Calculated properties

AuHgS (C2/m), (001) surface, 6.5 Å film; DFT (r2SCAN); surface energy: 0.68 J/m2
(001)-oriented ordered In0.5GaAl0.5S3 surface (No. 15), 12.4 Å thick layer; r2SCAN+SOC; surface energy: 0.49 J/m2
ScAgSe2 (scandium silver selenide) (No. 19), (001) surface plane, 6.5 Å thick layer; hybrid DFT (HSE06); surface energy: 0.35 J/m2
PdNi2Al3 intermetallic (No. 123), (101) surface plane, 5.5 Å thick layer; MACE-MPA-0 (machine-learned potential); surface energy: 1.86 J/m2
CrIr intermetallic (No. 123), (110) surface plane, 16.8 Å thick layer; DFT (r2SCAN) (remark: doubtful: it includes the strain energy of another functional's geometry); surface energy: 2.58 J/m2
Mg3Rh2Zn4 intermetallic (No. 12), (100) surface plane, 12.5 Å thick layer; HSE12s (remark: doubtful: it includes the strain energy of another functional's geometry); surface energy: 1.41 J/m2
La3Ag3In intermetallic (No. 2), (001) surface plane, 14.6 Å thick layer; hybrid DFT (HSE06) (remark: doubtful: it includes the strain energy of another functional's geometry); surface energy: 0.77 J/m2
Fe5PtPdNi3 (Amm2), (010) surface, 3.6 Å film; DFT (r2SCAN) (remark: doubtful: it includes the strain energy of another functional's geometry); surface energy: 2.24 J/m2
(10-11)-oriented hexagonal TiB2 surface, 12.1 Å thick layer; DFT (r2SCAN); surface energy: 3.25 J/m2
Y2Ni3 intermetallic (No. 64), (110) surface plane, 8.8 Å thick layer; DFT (PBEsol); surface energy: 1.69 J/m2
Sr2Cu intermetallic (No. 62), (010) surface plane, 4.3 Å thick layer; HISS (remark: doubtful: it includes the strain energy of another functional's geometry); surface energy: 0.48 J/m2
VPt3 intermetallic (No. 194), (0001) surface plane, 6.7 Å thick layer; DFT (PBEsol); surface energy: 1.91 J/m2
ScNi (Pm-3m), (110) surface, 17.7 Å film; DFT (PBEsol); surface energy: 1.45 J/m2
Y2Sc2AlN5 (yttrium scandium aluminum nitride) (No. 12), (100) surface plane, 9.4 Å thick layer; PET-OMAD-S (machine-learned potential); surface energy: 2.71 J/m2
IrNiCu2 intermetallic (No. 99), (110) surface plane, 5.5 Å thick layer; DFT (LDA) (remark: doubtful: it includes the strain energy of another functional's geometry); surface energy: 3.03 J/m2
(001)-oriented SrHN surface (No. 63), 16.3 Å thick layer; hybrid DFT (HSE06); surface energy: 0.30 J/m2